DFT results

Within r2SCAN meta-GGA, a (001)-oriented surface of anatase HfO$_{2}$ (10.6 Å thick film) (remark: doubtful: it includes the strain energy of another functional's geometry) is found to have a surface energy of 1.5 J/m2.

Measurements on Si (Fd-3m) find a surface energy of 1.24 J/m². The (001) surface of beta-tin Si (space group I41/amd) (7.9 Å film) was studied in DFT-LDA, where its surface energy equals 1.1 J/m2.

In experiments on TaC (phase not stated), the mean surface energy is 1.29 J/m² (1373 K). A (11-20)-oriented surface of WC-type TaC (space group P-6m2) (6.1 Å thick film) was studied in GGA-PBE, where its surface energy equals 2.5 J/m2.

A (110)-oriented surface of zincblende BAs (15.3 Å thick film) was studied in SevenNet-l3i5 (machine-learned potential), where its surface energy equals 1.0 J/m2.